Calculated properties

bare Pd(111), surface Pd atom (bonded to 9 Pd, and to F of the adsorbate; level with the adsorbate-free surface's top heavy atom; one of 8 alike) beside reacted ClF3 (split into Cl (on Pd) and 3 × F (on Pd)), coverage 0.95 per nm²
functional: r2SCAN on r2SCAN+rVV10 geometries
remark: other products may be lower
Bader charge of Pd (ground state): 0.17 e
Bader charge of Pd (with the core hole, counting its charge): 0.30 e
range of the initial-state Pd 3d5/2 shifts over the like atoms (highest less lowest): 0.42 eV

Ru2Al3 (I4/mmm), Pd on Al's site, the lowest of the inequivalent sites
functional: DFT (r2SCAN)
Bader charge of Pd: -1.47 e
magnetic moment of Pd: 0 μB
relaxation volume: 1.6 Å³
shortest Pd-Al distance: 2.52 Å
shortest Pd-Ru distance: 2.71 Å

orthorhombic RhSi (Pnma, No. 62), Pd_Si center
functional: DFT (r2SCAN)
Bader charge of Pd: -0.43 e
magnetic moment of Pd: 0 μB
relaxation volume: 5.1 Å³
shortest Pd-Si distance: 2.43 Å
shortest Pd-Rh distance: 2.61 Å

Pd at an Mo site in a-Mo2C, avg. over sites
functional: DFT (r2SCAN)
remark: a learned potential made the glass
Bader charge of Pd: -0.53 e
Bader volume of Pd: 15.9 Å³
magnetic moment of Pd: 0 μB
distance from Pd to its nearest atom: 2.25 Å

Pd at an Ta site in a-Ni50Ta50, avg. over sites
functional: DFT (r2SCAN)
remark: a learned potential made the glass
Bader charge of Pd: -0.94 e
Bader volume of Pd: 17.4 Å³
magnetic moment of Pd: 0 μB
distance from Pd to its nearest atom: 2.50 Å

interstitially incorporated Pd in amorphous Ta40W35Si25, relaxed from the largest voids, site-averaged
functional: DFT (r2SCAN)
remark: a learned potential made the glass
Bader charge of Pd (at rest): -1.27 e
Bader volume of Pd (at rest): 17.7 Å³
magnetic moment of Pd (at rest): 0 μB
distance from Pd to its nearest atom (at rest): 2.36 Å